With PBEsol, we obtain for a neutral Pt-on-Th antisite in ThPtIn [P-62m] (27-atom cell, from the pure elements) a defect formation energy of 2.4 eV.
Calculations on the neutral indium vacancy (site 1 of 2) in tetragonal ordered Y3In0.75Al0.25 [#123] (32-atom cell, chemical potentials of the pure elements) with mBEEF (remark: doubtful: it includes the strain energy of another functional's geometry) yield a defect formation energy of 4.0 eV.
With r²SCAN+D3(BJ), we obtain for the neutral oxygen vacancy (site 4 of 9) in monoclinic Y4Al2O9 (60-atom cell, chemical potentials of the pure elements) a defect formation energy of 6.7 eV.
With r2SCAN, we obtain for the neutral arsenic vacancy (site 3 of 3) in monoclinic Ga2NAs [#6] (24-atom cell, chemical potentials of the pure elements) a defect formation energy of 1.8 eV.
With r²SCAN+rVV10, we obtain for the neutral platinum vacancy (site 5 of 5) in tetragonal MoCoPt14 [#123] (32-atom cell, chemical potentials of the pure elements) (remark: doubtful: it includes the strain energy of another functional's geometry) a defect formation energy of 1.5 eV.
With PET-OMat-S (machine-learned potential), we obtain for a neutral H interstitial in Zn2CdTe3 [Cmc21] (36-atom cell, from the pure elements) a defect formation energy of 1.4 eV.
With r2SCAN, we obtain for neutral yttrium on the platinum site (site 4 of 4) in trigonal CaY3Pt8 [#156] (36-atom cell, chemical potentials of the pure elements) a defect formation energy of 1.0 eV.
With PET-OMat-S (machine-learned potential), we obtain for the neutral tellurium vacancy (site 2 of 4) in monoclinic CdZn4SeTe4 [#8] (30-atom cell, chemical potentials of the pure elements) a defect formation energy of 1.8 eV.
Calculations on a neutral oxygen interstitial in tetragonal Pt2Pd9Ag [#123] (24-atom cell, chemical potentials of the pure elements) with r2SCAN yield a defect formation energy of 1.1 eV.
With WC, we obtain for a neutral tellurium interstitial in monoclinic SnGe5Te6 [#8] (36-atom cell, chemical potentials of the pure elements) (remark: doubtful: it includes the strain energy of another functional's geometry) a defect formation energy of 1.7 eV.
With SevenNet-0 (machine-learned potential), we obtain for neutral yttrium on the magnesium site (site 1 of 2) in hexagonal CaMg6Y [#187] (48-atom cell, chemical potentials of the pure elements) a defect formation energy of 0.2 eV.
With LDA, we obtain for the neutral copper vacancy in tetragonal Cu2SiSe4 [#121] (35-atom cell, chemical potentials of the pure elements) (remark: doubtful: it includes the strain energy of another functional's geometry) a defect formation energy of 1.5 eV.
Calculations on a neutral As vacancy (5-fold site) in NpAs2 [P4/nmm] (24-atom cell, Np-rich) with PBEsol yield a defect formation energy of 1.7 eV.
Calculations on a neutral lithium interstitial in monoclinic Li2MnTeO6 [#5] (30-atom cell, chemical potentials of the pure elements) with PBEsol yield a defect formation energy of -2.7 eV.
With rev-vdW-DF2, we obtain for the neutral boron vacancy (site 2 of 5) in orthorhombic LiB6C [#38] (64-atom cell, chemical potentials of the pure elements) (remark: doubtful: it includes the strain energy of another functional's geometry) a defect formation energy of 5.3 eV.
With r²SCAN+D3(BJ), we obtain for a neutral Sb vacancy (site 2 of 5) in In5GaPSb5 [Cm] (36-atom cell, from the pure elements) (remark: doubtful) a defect formation energy of 2.3 eV.
With LDA, we obtain for the neutral tantalum vacancy (site 4 of 5) in tetragonal ordered Ta7W0.5Mo0.5 [#123] (32-atom cell, chemical potentials of the pure elements) (remark: doubtful: it includes the strain energy of another functional's geometry) a defect formation energy of 3.9 eV.
Calculations on the neutral cobalt vacancy in hexagonal CoCN2 [#194] (32-atom cell, chemical potentials of the pure elements) with HSE06 (remark: doubtful: it includes the strain energy of another functional's geometry) yield a defect formation energy of -1.3 eV.
Calculations on a neutral Se-on-As antisite in Ba4AsSe2 [P21/m] (28-atom cell, from the pure elements) with r2SCAN yield a defect formation energy of -0.9 eV.
Calculations on the neutral silver vacancy (site 4 of 7) in orthorhombic MgAg14Al [#38] (32-atom cell, chemical potentials of the pure elements) with AM05 (remark: doubtful: it includes the strain energy of another functional's geometry) yield a defect formation energy of 1.1 eV.
Calculations on a neutral Y interstitial in Ba3YNb2O9 [P-3m1] (30-atom cell, from the pure elements) with r2SCAN yield a defect formation energy of 5.2 eV.
With r2SCAN, we obtain for neutral aluminum on the niobium site (site 1 of 2) in hexagonal Nb4AlC2P [#187] (32-atom cell, chemical potentials of the pure elements) a defect formation energy of 2.4 eV.
Calculations on a neutral P vacancy (site 2 of 4) in In3Al3P4As2 [P3m1] (36-atom cell, from the pure elements) with PBEsol yield a defect formation energy of 3.5 eV.
With PBEsol, we obtain for neutral manganese on the germanium site in triclinic YMnGeO5 [#2] (32-atom cell, chemical potentials of the pure elements) a defect formation energy of 0.8 eV.